Crystal, Symmetry, Case, Theory, Remark, Result
LaIr2Al2, I4/mmm, lattice fixed to that of LaIr2Ga2, r2SCAN meta-GGA, -, average nearest-neighbor distance 2.622 Å; average distance from the Al site to its 5 nearest neighbors 2.508 Å
LuIn3GaN5, R3m, -, DFT (PBEsol), doubtful: the gap is so narrow that the bands may be inverted, conduction-band effective mass 0.07 m0